Calculated properties

## ZrAuIn intermetallic [Cmcm, orthorhombic]
optB88-vdW results
remark: doubtful: it includes the strain energy of another functional's geometry
energy of formation: -0.42 eV/atom

## In5AlP6 (indium aluminum phosphide) [P3m1, trigonal]
optB88-vdW results
remark: doubtful: it includes the strain energy of another functional's geometry
energy of formation: -0.27 eV/atom